Simulation summary

DFT-r2SCAN gives RuZn5 (Immm) a mean interband ε2 from 800 to 2500 nm of 17.
DFT-r2SCAN gives ScPd₆Sn (P4/mmm, #123) a mean interband ε2 from 800 to 2500 nm of 33.